Calculated properties

We ran transition-state theory on HSE06-D3(BJ)//r2SCAN+rVV10 on the reaction O-AlMeCl* + O3 → O-AlCl(CH2-OOOH)* (oxidant's insertion; following O-H* + AlMe2Cl → O-AlMeCl* + CH4; the grafted Al is bonded to one O and one OH of the surface) on α-cristobalite SiO2(101) with single silanols (one OH per surface Si) at 4.9 per nm² (1.63 nm² simulation cell) (remark: not checked against measurements; one determinant describes ozone poorly; the saddle may be that of another motion) and found that its log10 k (s⁻¹) for barrier crossing from the adsorbed state, 300 °C is 7.6 and its log10 k (s⁻¹) for barrier crossing from the adsorbed state, 400 °C is 8.3.